compound, symmetry, system, theory, remark, result
MnNi7, Fm-3m, -0.75% biaxial strain in the (001) plane, HSE, "doubtful: the cells may be in different spin or electronic states, so their differences needn't come from the stated change", lowest zone-center optical phonon frequency (negative if imaginary) 140.6 cm-1
Ag₂TeI₄, I4/m, "+1.6% biaxial strain in the (100) plane, other dimensions held", GFN1-xTB (tight binding), -, lowest zone-center optical phonon frequency (negative if imaginary) 36.91 cm-1
KLi₂F₃, I4/mmm, -, GGA-PBEsol, -, lowest zone-center optical phonon frequency (negative if imaginary) 91.97 cm-1; direction-averaged optical dielectric constant 2.075; zero-frequency electronic refractive index (directional average) 1.440; linear birefringence (e-ray index minus o-ray index) 0.001
Ag₅Al, P4/mmm, -, HSE, -, lowest zone-center optical phonon frequency (negative if imaginary) 56.82 cm-1